C12H11N3OS (P-1) was studied in r2SCAN + spin-orbit coupling, where its valence-band spin splitting equals 0.00 meV, its VB spin-splitting coefficient α equals 0.00 eV Å, its CB spin splitting equals 0.00 meV and its linear spin-splitting coefficient of the conduction band equals 0.00 eV Å.
Within r2SCAN+rVV10, CaRhB (P4/nmm) is found to have an Im ε_inter at ħω = 3 eV of 5.5 and an Im ε_inter at ħω = 5 eV of 5.5.
Within r²SCAN, ZrTi4N6 (Cmcm) is found to have a Zr 4d orbital occupancy per atom of 2.1, an occupied Zr 4d band centre relative to EF of -4.67 eV, a Ti 3d orbital occupancy per atom of 2.3, an occupied Ti 3d band centre relative to EF of -4.32 eV, a N 2p orbital occupancy per atom of 4.2 and an occupied N 2p band centre relative to EF of -4.60 eV.
Within r²SCAN, Sr2RhPdZn intermetallic (Imm2) is found to have a plasma frequency of 4.20 eV, an rms electron group velocity at EF of 6.66 ×10⁵ m/s, a product of electrical resistivity ρ and carrier mean free path λ of 19.1 ×10⁻¹⁶ Ω m², a lowest free-carrier plasma energy of 3.44 eV, a maximum plasma energy ħω_p of 4.67 eV and a best-axis ρλ of 15.6 ×10⁻¹⁶ Ω m².
Cs2TlInCl4 (cesium thallium indium chloride) (P2/m) was studied in r2SCAN+rVV10, where its calculated VBM–CBM gap equals 2.96 eV.
Fr6H5I (C2/m) was studied in r2SCAN+rVV10, where its heat of formation equals -0.43 eV per atom.
Li4SnSb2 (R-3m) was studied in r²SCAN, where its E(VB) − E(VB−1) equals 0.44 eV.
PtRhO4 (platinum rhodium oxide) (I41md) was studied in r²SCAN, where its average Bader volume per Pt atom equals 12.1 Å3, its average Bader volume per Rh atom equals 10.9 Å3 and its average Bader volume per O atom equals 10.2 Å3.
RaAgF4 (radium silver fluoride) (I4/mcm) was studied in r2SCAN shifted to the HSE06 gap, where its photon energy at which the direct absorption coefficient reaches 1 μm⁻¹ equals 3.14 eV, its calculated onset energy in excess of the band gap Eg equals 0.12 eV, its photon energy at which the direct absorption coefficient reaches 10 μm⁻¹ equals 3.14 eV, its direct absorption coefficient at 589 nm equals 0.00 per μm and its ideal PCE at 0.5 μm absorber thickness (direct transitions only) equals 0.6 %.
Within r2SCAN shifted to the HSE06 gap, SrCuAlS3 (P21/m) is found to have a refractive index n (λ → ∞) of 2.42, an optical dielectric constant of 5.87, an optical constant n at 589 nm of 2.56, an optical birefringence (λ → ∞) of 0.075, a birefringence at 589 nm of 0.117 and a photon energy at which the direct absorption coefficient reaches 1 μm⁻¹ of 2.37 eV.
HoCo3Ga2 intermetallic (P6/mmm) was studied in r²SCAN (remark: 4f moments left out), where its normalized volume derivative of the magnetic moment, (V/M)(dM/dV) equals 1.47 and its bulk modulus B equals 134 GPa.
RbRuF5 (rubidium ruthenium fluoride) (C2/c) was studied in r2SCAN shifted to the HSE06 gap, where its n (E ∥ b, λ = 589 nm) equals 1.63, its n(589 nm) for E ⊥ bc equals 1.65 and its nc(589 nm) equals 1.83.
CaTiGeO5 (C2/c) was studied in HSE06, where its calculated VBM–CBM gap equals 4.48 eV.
Within r²SCAN, Zr2Pd2Cu2InGa (P-4m2) is found to have a mean atomic volume of 16.4 Å3/atom.
Within r²SCAN, MgPt4In3 intermetallic (I4/mmm) is found to have a compression modulus of 155 GPa.
Within r²SCAN, Mg8PdPt2 intermetallic (Immm) is found to have a Pd 4d PDOS at EF (states/eV/Pd atom) of 0.11 and a Pt 5d PDOS at EF (states/eV/Pt atom) of 0.13.